1. reaction of ZrCl4 with N2H4 to form Zr(NH2NH)Cl3 and HCl in the gas phase: ωB97X-D3(BJ) Zr–Cl bond distance (reacting bond, first reactant) 2.31 Å, Mayer bond order (MBO) of the reactive Zr–Cl bond in the first reactant 1.12, Hirshfeld partial charge on the Zr atom of the first reactant 0.63 e, d(H–N) of the reacting bond in the second reactant 1.02 Å, Mayer bond order of the second reactant's reacting hydrogen–nitrogen bond 0.99
2. gaseous ZrCl3(NCO): PBE0-D3(BJ) Zr-Cl bond length (central atom to ligand) 2.323 Å, Zr-N bond length (central atom to ligand) 2.001 Å, intrinsic atomic orbital charge on the central Zr 1.36 e, q(Zr) of the central atom from Bader analysis 2.44 e
3. gaseous ZrCl(OEt)⁻, doublet, anion of: chloro(ethoxo)zirconium: ωB97X-D3(BJ) d(Zr–Cl) 2.455 Å, d(Zr–O) 1.951 Å, angle subtended at Zr by Cl and O 179 deg
4. gaseous ZrCl(NMe2)2⁻, singlet, anion of: chlorobis(dimethylamido)zirconium: ωB97X-D3(BJ) d(Zr–Cl) 2.429 Å, centre-to-ligand Zr–N distance 2.064 Å, smallest Cl–Zr–N valence angle 121 deg, largest ∠Cl–Zr–N 127 deg, θ(N–Zr–N) 111 deg
5. gaseous ZrCl(OMe)3: PBE0-D3(BJ) Zr-Cl bond length (central atom to ligand) 2.393 Å, Zr-O bond length (central atom to ligand) 1.906 Å, intrinsic atomic orbital charge on the central Zr 1.54 e, q(Zr) of the central atom from Bader analysis 2.58 e
6. gaseous ZrCl2(OtBu)⁺, singlet, cation of: (tert-butoxo)dichlorozirconium: ωB97X-D3(BJ) centre-to-ligand Zr–Cl distance 2.283 Å, d(Zr–O) 1.812 Å, θ(Cl–Zr–Cl) 112 deg, angle subtended at Zr by Cl and O 109 deg
7. the gas-phase abstraction ZrCl4 + SiH3 → ZrCl3 + SiH3Cl: ωB97X-D3(BJ) Zr–Cl bond distance (reacting bond, first reactant) 2.31 Å, Mayer bond order (MBO) of the reactive Zr–Cl bond in the first reactant 1.12, Hirshfeld partial charge on the Zr atom of the first reactant 0.63 e
8. gaseous ZrCl2(OMe)2, name: dichlorodimethoxozirconium: ωB97X-D3(BJ) centre-to-ligand Zr–Cl distance 2.366 Å, centre-to-ligand Zr–O distance 1.890 Å, θ(Cl–Zr–Cl) 111 deg, angle subtended at Zr by Cl and O 109 deg, θ(O–Zr–O) 110 deg
9. the transition state of the gas-phase ligand exchange ZrCl4 + SiH2Cl2 → ZrHCl3 + SiHCl3, singlet path: ωB97X-D3(BJ) length of the breaking Zr–Cl bond 2.57 Å, Mayer bond order for the Zr-Cl bond being cleaved 0.54, length of the breaking Si–H bond 1.58 Å, Mayer bond order for the Si-H bond being cleaved 0.61, forming Zr–H bond length 2.03 Å, Mayer bond order of the forming Zr-H bond 0.31
10. gaseous ZrCl(NMe2)2, name: chlorobis(dimethylamido)zirconium: ωB97X-D3(BJ) d(Zr–Cl) 2.392 Å, centre-to-ligand Zr–N distance 2.017 Å, angle subtended at Zr by Cl and N 120 deg, θ(N–Zr–N) 120 deg
11. transition state for the gas-phase abstraction reaction ZrCl4 + H → ZrCl3 + HCl, reaction path with 2S+1 = 2: ωB97X-D3(BJ) length of the breaking Zr–Cl bond 2.71 Å, Mayer bond order for the Zr-Cl bond being cleaved 0.44, forming H–Cl bond length 1.34 Å, Mayer bond order of the forming H-Cl bond 0.78
12. bimolecular gas-phase exchange ZrCl4 + SiH2I2 → ZrCl3I + SiH2ClI: ωB97X-D3(BJ) Zr–Cl bond distance (reacting bond, first reactant) 2.31 Å, Mayer bond order (MBO) of the reactive Zr–Cl bond in the first reactant 1.12, Hirshfeld partial charge on the Zr atom of the first reactant 0.63 e, d(Si–I) of the reacting bond in the second reactant 2.41 Å, Mayer bond order of the second reactant's reacting silicon–iodine bond 1.18, net atomic charge of Si in the second reactant from Hirshfeld analysis 0.24 e